Calculations on the reaction O-H* + SiMe3Cl → O-SiMe3* + HCl (SiMe3Cl = chlorotrimethylsilane) on amorphous SiO2 with 4.1 OH per nm² (1.45 nm² cell, gas at 10 Pa) with transition-state theory on optB88-vdW//r2SCAN+rVV10 (remark: r2SCAN+rVV10 missed its lab check on sticking probabilities; one patch of a glass that a learned potential made; the slab has a lower form) yield a log10 of the net rate per site in s⁻¹, ignoring competing reactions (150 °C) of -7.1, a log10 of the net rate per site in s⁻¹, ignoring competing reactions (250 °C) of -5.8, a log10 of the net rate per site in s⁻¹, ignoring competing reactions (350 °C) of -5.0 and a log10 of the net rate per site in s⁻¹, ignoring competing reactions (450 °C) of -4.4.